Computed values

Within B3LYP-D4/C-PCM, the third transition state in the aqueous cleavage of the Si-N bond of Si(NH2)2F-NHSiH3 (a cluster model of silicon nitride) by HF2⁻ with NH4⁺ (3 further explicit waters, etchant at 1 mol/L, its parts already together, associative path; at this point: Si-F forms) is found to have a d(Si–N) for the bond to the leaving group of 1.715 angstrom, an absolute value of the imaginary frequency of 96 cm⁻¹, a Si-F distance (forming bond) of 2.657 angstrom and an entering group–reaction centre–leaving group angle of 177 degrees.

Within transition-state theory on ωB97M-V//r²SCAN+rVV10, the reaction O-H* + HfCp(NMe2)3 → O-Hf(C5H5)(NMe2)2* + HNMe2 (HfCp(NMe2)3 = (cyclopentadienyl)tris(dimethylamido)hafnium) at a full inhibitor layer of butyltrihydroxysilane (bound by Si(nBu)(OH)3 + OH* → SiC4H11O3* + H2O; 4.2 per nm²), less one molecule per cell, on a-HfO2 (6.7 OH/nm²) (in-plane cell area 1.19 nm², pressure of the gas 10 Pa) (remark: not checked against measurements; a lower path may exist; from a constrained structure, not a true saddle; one patch of a glass that a learned potential made; the final products' energy is unknown; the reference layer relaxed to a lower form; with estimated vibrations) is found to have a log10 of net reaction events per site per second at 150 °C, disregarding competing reactions of -46.0, a log10 of net reaction events per site per second at 250 °C, disregarding competing reactions of -38.6 and a log10 of net reaction events per site per second at 350 °C, disregarding competing reactions of -33.5.

gaseous LaMe3 (name: trimethyllanthanum) was studied in ωB97X-D3(BJ), where its ZPVE equals 2.678 eV.

gaseous Ni(SiHCl2)Cp was studied in PW6B95-D3(BJ)//ωB97X-D3(BJ) (remark: a ground state's spin is unsure), where its singlet–triplet energy difference (triplet minus singlet) equals 7.8 kJ/mol.